DFT results

Ti3Mo2Al (space group P4/mmm), neutral N interstitial, 24-atom cell by LDA => N(E) within ~0.4 eV of E_F 0.933 states/eV per atom
Ta2Co3Ni3Al4 (space group I4/mmm) by PBEsol => bulk modulus B_0 199 GPa
cubic Ba4Sr4Cu3AgSb4 (space group P-43m, #215) by revPBE0 => median of the optical transition energies 1.980 eV
ilmenite-type ZnTiO3 (space group R-3) by vdW-DF3-opt1 => mean atomic volume 10.3 Å³ per atom
tetragonal TaMn4Al3 (space group P4/mmm, #123), (110) slab, 4.2 Å thick film by PBEsol => specific surface energy 2.11 J m-2
tetragonal SrMg2PtIn (space group I4mm, #107), neutral strontium-site vacancy, cell size N_atoms = 25 by HSE03 => N(E) within ~0.4 eV of E_F 0.425 states/eV per atom
α-Cu3V2O8 (space group P-1, #2), iron-on-vanadium substitution, 1-in-4 replacement by r²SCAN+rVV10 => energy of substitution 5.84 eV
orthorhombic CoGe (space group Pnma, #62), (001) slab, 6.0 Å thick film by r2SCAN => electron work function 4.73 eV
tetragonal ZrTi3Pd12 (space group P4/mmm, #123), neutral zirconium antisite on the palladium site (site 1 of 5), cell size N_atoms = 32 by PBEsol => N(E) within ~0.4 eV of E_F 0.456 states/eV per atom
Au2Cu8Si, (100) film, about 13 Å thick (on the ordered crystal's own axes), with Li for the outermost Au by HSE06 => electron work function 3.03 eV
Zr2Pd2Au (space group Cmcm) by HSE06 => calculated energy band gap 0.00 eV
Sb4STe5, neutral Te vacancy (site 5 of 5) in a sheet, 20-atom cell by BLYP (remark: doubtful) => electron affinity 4.04 eV
cubic Cu3N (space group Pm-3m, #221), phosphorus-on-copper substitution, 1-in-24 replacement by HSE06 (remark: doubtful: a missing or small moment may come from starting with too little spin, or none) => calculated ε(lowest unoccupied) − ε(highest occupied) 0.000 eV
tetragonal Zn2SiO4 (space group I-42m, #121), (100) slab, 4.7 Å thick film by r2SCAN => electron affinity 4.69 eV
NaSrAs (space group F-43m), neutral Sr vacancy, 24-atom cell, from the pure elements by r²SCAN+D4 (remark: doubtful: it includes the strain energy of another functional's geometry) => defect formation energy 4.70 eV
Rb2CdF2Cl2, film, in (100) orientation,, roughly 9 angstroms thick, using the ordered phase's crystallographic axes, outermost cadmium atoms replaced by copper by PBEsol (remark: doubtful) => largest on-site spin moment 0.593 μB